Computed values

crystal	symmetry	system	theory	remark	result
ordered Si0.5Sn0.5	P63mc	-	r²SCAN	-	volume 27.2 Å³ per atom
Ti3RuPd4	P4/mmm	-	OFR2	doubtful: it includes the strain energy of another functional's geometry	formation energy -0.65 eV per atom
BaSrCaFeO5	Imm2	at 4 GPa	r²SCAN	doubtful	lowest optical phonon at the zone centre (negative if imaginary) 91.13 cm⁻¹
CaRh3Sn2	P6mm	-	PBEsol	-	lowest optical phonon at the zone centre (negative if imaginary) 66.62 cm⁻¹
BaCa2F6	Immm	-	HSE06+BSE	-	binding energy of the lowest direct exciton 1.197 eV; energy of the lowest bright exciton 7.821 eV; refractive index at 589 nm with excitons 1.548
Li4NCl	R-3m	+1% biaxial strain in the (0001) plane, other dimensions held	LDA	-	energy relative to the unstrained cell 0.844 meV/atom; mean in-plane stress, positive in tension 1.310 GPa
GaPOS3	P1	+1.2% uniaxial strain along [001]	PBEsol	-	static dielectric constant 7.9
ZrMo2Si6	C222	-	r²SCAN	-	formation energy -0.42 eV per atom
ZrMo2O8	C2/c	-2.25% uniaxial strain along [001], other dimensions held	HSE06	-	calculated band gap 4.38 eV
TiSTe	P63mc	-	rVV10	-	density of states within about 0.2 eV of the Fermi level 0.534 states/eV per atom; shear modulus (Hill average) 18.36 GPa; Young's modulus (Hill average) 46.67 GPa; elastic constant C11 90.71 GPa; elastic constant C12 26.15 GPa; elastic constant C13 12.66 GPa
CaAg2SiSTe3	Cm	-	r²SCAN	-	lattice constant a 9.584 Å; lattice constant b 9.135 Å; lattice constant c 7.085 Å; density 4.927 g/cm³; mean distance to the nearest neighbour 2.454 Å; β of the conventional cell 130.6 °
Sr4MgAsP7	Cm	-	PBEsol	-	formation energy -0.80 eV per atom
RhSn2	Fm-3m	-1% biaxial strain in the (001) plane	WC	-	density of states within about 0.2 eV of the Fermi level 0.387 states/eV per atom; mean Fermi velocity 8.321 10⁵ m/s; energy relative to the unstrained cell 1.959 meV/atom; mean in-plane stress, positive in tension -1.533 GPa
YAlCO	P63mc	-	PBEsol	-	static dielectric constant 18.6
SrCa5Se6	C2/m	-	PBEsol	doubtful	mean electron effective mass 0.37 electron masses
Sc6AlN7	Immm	+1.6% biaxial strain in the (001) plane, other dimensions held	HSE06	doubtful: two programs disagree under PBEsol	energy relative to the unstrained cell 9.432 meV/atom